First-principles data

With PBE0-D3(BJ)//ωB97X-D3(BJ), we obtain for the unimolecular gas-phase decomposition of GeF2(NH2)2 to GeF2(NH2) + NH2 (remark: not checked against measurements) a 0 K bond dissociation energy of 3.67 eV.